First-principles data

r2SCAN+U predicts that MnV2O7 (C2) (element: Mg) has an average binding energy E_b of Mg in the voids of the host lattice of 6.28 eV per atom, a mean magnesium intercalation potential of 3.14 V, a volume increase of the Mg-filled structure relative to the unfilled host of 9.4 %, an energy above the convex hull of competing phases when fully loaded with magnesium of 6 meV per atom and an average Mg insertion potential of 3.14 V.